Computed values

When (Si, Sn)-codoped t-ZrO2 (P42/nmc) with dopants on 3.12% and 3.12% of cation sites, respectively (stress-free, one quasi-random Zr30SiSnO64 cell) is calculated with LDA (remark: not checked against measurements), the theoretical band gap (counting any defect levels) is 3.82 eV.